{"formula": "4H-SiC", "sg": "P6₃mc", "case": "beryllium–boron complex (BeSi–BC), 4H polytype, charge 0, spin 1/2, on the hexagonal site of Si and the quasi-cubic site of C, about Cs symmetry, nucleus: C with 4 Si at 1.87 to 1.90 Å, 3.12 Å from the atom with the most spin, mean of 2 alike", "xc": "HSE06", "remark": "this charge is never the stable one; probably depends on the cell's size", "isotropic ¹³C hyperfine coupling a [MHz]": 3.32, "axial ¹³C hyperfine coupling b (A∥ = a + 2b) [MHz]": 4.62, "net spin on the atom (in its Voronoi cell) [electrons]": 0.040, "net s spin on the atom (in its PAW sphere) [electrons]": 0.001, "net p spin on the atom (in its PAW sphere) [electrons]": 0.025}